Computed values

HSE06 gives In2GaAlP2As2 (C2) a volume of 24.1 Å³/atom.
HSE06 predicts that rhombohedral Cs₂SrSe₂O₈ (R-3m, #166) has a volume of 18.3 Å³/atom.
r2SCAN gives orthorhombic Cd₂HgS₃ (Cmc2₁, #36) a volume of 25.7 Å³/atom.
r²SCAN+D3(BJ)-ATM predicts that trigonal In₂AlN₃ (P-3m1, #164) has a volume of 11.1 Å³/atom.